Computed values

compound  space group  theory  net moment [μB/atom]
Sc2IrIn8 intermetallic  P4/mmm  r2SCAN meta-GGA  0.00
bismuth gold sulfide (BiAu3S3)  R3c  r2SCAN+rVV10  0.00